Computed values

crystal  case  theory  remark  nuclear quadrupole coupling constant C_Q of ¹⁷O [MHz]  quadrupolar asymmetry parameter ηQ
low-density non-crystalline InGaZnO₄ (mass density 5.24 g/cm³)  O atom (bonded to 1 Ga and 3 Zn; 2.77 Å from the defect) at an O vacancy holding one H (charge +1; as H on metal; the missing O was bonded to 1 In, 1 Ga and 1 Zn; nearest metals Ga at 1.5 Å, Zn at 2.4 Å, In at 3.3 Å, Zn at 3.4 Å and Zn at 3.4 Å)  r2SCAN  such values missed their lab check; a learned potential made the glass  -1.47  0.54